DFT results

Mg-substituted wurtzite ZnS (8.33% cation-site substitution), cell relaxed to zero stress, single Zn₄₄Mg₄S₄₈ SQS, all units switched together via the layered hexagonal phase by GGA-PBEsol => switched charge density along c divided by two (P_s) 63.6 μC/cm²